DFT results

Crystal, Symmetry, System, Functional, Remark, Electron effective mass m* [mₑ]
GeBi3SbTe7, P3m1, +2.4% biaxial strain in the (0001) plane, rev-vdW-DF2, doubtful: the gap is so narrow that the bands may be inverted, 0.11
Cs2SiF6, "Fm-3m, cubic", cell parameters taken from Tl2SiF6, DFT (PBEsol), -, 0.48
In2Al8P5Sb5, "Cm, monoclinic", +4.5% uniaxial strain parallel to [010], DFT (PBE), -, 0.29
Ca2AlTaO6, "P4/mmm, tetragonal", -, DFT (PBEsol), doubtful, 0.39
Ge3Si3N8, "Imm2, orthorhombic", ε_biax = +0.75% in the (100) plane, r2SCAN meta-GGA, -, 0.37
Ga2AlN3, "Cmc21, orthorhombic", ε_biax = -2.4% in the (001) plane, GLLB-SC, -, 0.26
W2Se3Te, "P3m1, trigonal", -, optB88-vdW, -, 0.46
TiSiO4, "P2, monoclinic", "-3.6% strain along the [010] axis, no transverse cell relaxation", PBEsol+U, doubtful, 1.84
Rb3Au3Sb2, "R-3m, rhombohedral", -1.5% uniaxial strain parallel to [0001], PBEsol+D3(BJ), -, 0.15
BiTeF, "P63mc, hexagonal", -, r²SCAN+D3(BJ), -, 0.29
Cs2SiCl2F4, "I4/mmm, tetragonal", ε_biax = +0.5% in the (110) plane, r2SCAN meta-GGA, -, 0.51
Ga5AlAs6, "Cm, monoclinic", -, DFT (PBE), -, 0.03
WMo3S8, Pmm2, -, r²SCAN+rVV10, doubtful, 0.70
GeSi3O8, "C2/m, monoclinic", -, DFT (PBE), -, 0.42
Ca2OF2, Cmmm, -, DFT (PBE), -, 0.63
HfZrBr8, "P2, monoclinic", cell parameters taken from HfZrCl8, PBE+D3(BJ), -, 1.58